formula, theory, remark, result
Ag(111) on Sn-ended CaSnO3(010) (orthorhombic perovskite structure), r2SCAN+rVV10, this method failed a lab check: a work of adhesion's change between two substrates, work of separation 1.23 J/m2; W_ad (capped at 2γ_metal) 1.23 J/m2; wetting angle 90 degrees
P4̄m2 Ga₂AsP(112) [zincblende (110)] on top of P4̄m2 CdZnTe₂(100) [zincblende (110)], r2SCAN+rVV10, -, work of separation 0.44 J/m2; shortest film–substrate distance 2.50 Å; interface dipole potential step ΔV 0.15 eV
Be(0001)/K-terminated cubic perovskite-type KMgF₃(001) stack, r2SCAN+rVV10, this method failed a lab check: a work of adhesion's change between two substrates, work of separation 0.24 J/m2; W_ad (capped at 2γ_metal) 0.24 J/m2; wetting angle 152 degrees
Sn(100) on LaScO3(001) (orthorhombic perovskite structure), r2SCAN+rVV10, this method failed a lab check: a work of adhesion's change between two substrates, work of separation 0.81 J/m2; W_ad (capped at 2γ_metal) 0.81 J/m2; wetting angle 68 degrees
P3₁21 Te(101̄0) on top of Cmcm DyCl₃(001), r2SCAN+rVV10, -, work of separation 0.16 J/m2; shortest film–substrate distance 3.47 Å; interface dipole potential step ΔV 0.03 eV
Pm3̄n W(111) on top of Fm3̄m Mg₂Sn(111), r2SCAN+rVV10, this method failed a lab check: work of separation, work of separation 2.79 J/m2
R3̄m As(0001) on top of P4̄m2 InGaSb₂(100) [zincblende (110)], r2SCAN+rVV10, this method failed a lab check: work of separation, work of separation 0.27 J/m2
Ni(001) on YPO4(100) (zircon structure), r2SCAN+rVV10, this method failed a lab check: a work of adhesion's change between two substrates, work of separation 0.90 J/m2; W_ad (capped at 2γ_metal) 0.90 J/m2; wetting angle 134 degrees
Pmn2₁ Cu₂HgSiSe₄(110) on top of R3m MoS₂(0001), r2SCAN+rVV10, -, work of separation 0.24 J/m2; shortest film–substrate distance 3.20 Å; interface dipole potential step ΔV -0.10 eV
I4₁/amd HfSiO₄(101) on top of Fdd2 Ag₂O₃(010), r2SCAN+rVV10, -, work of separation 1.75 J/m2; shortest film–substrate distance 2.08 Å; interface dipole potential step ΔV -0.20 eV
F4̄3m AlP(110) on top of F4̄3m ScNiSb(110), r2SCAN+rVV10, -, work of separation 1.53 J/m2; shortest film–substrate distance 2.29 Å; interface dipole potential step ΔV 0.69 eV
Pm3̄m TiRu(111) on top of P6₃/mmc C(0001), r2SCAN+rVV10, -, work of separation 1.26 J/m2; shortest film–substrate distance 2.28 Å; contact potential across the interface -0.06 eV
R3̄ CaSnO₃(011̄2) on top of Fm3̄m SrO(100), r2SCAN+rVV10, -, work of separation 0.90 J/m2; shortest film–substrate distance 2.08 Å; interface dipole potential step ΔV 1.19 eV
P6/mmm TaB₂(101̄1) on top of P6₃/mmc Ti₂AlN(0001), r2SCAN+rVV10, -, work of separation 5.02 J/m2; shortest film–substrate distance 2.26 Å; contact potential across the interface -0.38 eV
Ibam Ba₂ZnSb₂(010) on top of Pnna GeAsSe(001), r2SCAN+rVV10, -, work of separation 0.51 J/m2; shortest film–substrate distance 3.38 Å; interface dipole potential step ΔV -1.18 eV
P-3m1 Sc2C(0001) on P63mc ZnO(0001)A, r2SCAN+rVV10, this method failed a lab check: work of separation, work of separation 3.51 J/m2